DFT results

Compound & Case & Method & Remark & Size of the quadrupole coupling C_Q of ²H (mean over 32 sites) [MHz] & Size of the quadrupole coupling C_Q of ²H (lowest of 32 sites) [MHz] & Size of the quadrupole coupling C_Q of ²H (highest of 32 sites) [MHz] & Scatter (1σ) of the size of the quadrupole coupling C_Q of ²H (over 32 sites) [MHz] & Size of the quadrupole coupling C_Q of ²H (mean over the 4 sites where its O is bonded to 1 Ga and 1 Zn) [MHz] & Size of the quadrupole coupling C_Q of ²H (mean over the 4 sites where its O is bonded to 2 In) [MHz] \\
\hline
low-density a-InGaZnO4 model with ρ = 4.75 g·cm⁻³ & hydroxyl's H at interstitial H (charge +1) & LAK on r²SCAN geometries & such values missed their lab check, which had only other elements; a learned potential made the glass; some sites aren't minima in HSE06; some sites include a lasting rearrangement of the glass & 0.253 & 0.111 & 0.313 & 0.050 & 0.242 & 0.289 \\